Calculated properties

crystal; case; functional; remark; isotropic ⁶⁹Ga hyperfine coupling a [MHz]; axial ⁶⁹Ga hyperfine coupling b (A∥ = a + 2b) [MHz]
α-gallium nitride; As–Cd defect pair (As_N–Cd_Ga), charge 0, spin 1/2, about Cs symmetry, nucleus: Ga with 4 N at 1.91 to 1.97 Å, 3.31 Å from the atom with the most spin; r²SCAN on HSE06 geometries; "the isotropic part lacks core polarization; in a test radical the isotropic part was over 25% off the all-electron value"; -10.4; 0.32